Computed values

Si₂=N• dangling bond with added H near the polar-face Si3N4/Al0.25Ga0.75N interface, a-Si3N4, 5.4 Å from interface 1 on metal-polar Al0.25Ga0.75N(0001) by DFT-r2SCAN (remark: one site in one model; shallow levels aren't counted; a lower structure may be missing; a form with H as a separate proton is probably lower; a stable charge may be missing) => equilibrium trap charge state with the Fermi level at Ev of Al0.25Ga0.75N 1 e, charge state with the lowest formation energy for EF at the CBM of Al0.25Ga0.75N 0.00 e
interstitial O near SiO2 on polar Al0.25Ga0.75N faces, 0.5 Å into the amorphous SiO2 from interface 2, the N face, (000-1), of Al0.25Ga0.75N against SiO2, bonded to 2 Si at charge 0, bonded to 1 Ga + 1 Si at charge -2 by HISS (remark: one site in one model; shallow levels aren't counted; the defect moves or rebonds away from this site; its depth differs with its charge) => equilibrium trap charge state with the Fermi level at Ev of Al0.25Ga0.75N 0.00 e, charge state with the lowest formation energy for EF at the CBM of Al0.25Ga0.75N -2 e